| Formula | Space group | Case | Functional | Result |
|---|---|---|---|---|
| Ca4Cu3NiSi8 | C2/m | - | HISS | mean atomic volume 18.1 Å^3/atom |
| Cd3ZnS3Te | Cm | (010) surface plane, 8.3 Å slab | HISS | computed E_g^dir 3.073 eV |